First-principles data

[SCAN+rVV10] trigonal VMoN2 [P-3m1, trigonal]: density of states within about 0.2 eV of the Fermi energy = 0.471 states/eV per atom, average band velocity magnitude at EF = 5.015 10⁵ m/s
[PBEsol+SOC] hexagonal CaRuAs [P-6m2, hexagonal]: density of states within about 0.2 eV of the Fermi energy = 0.880 states/eV per atom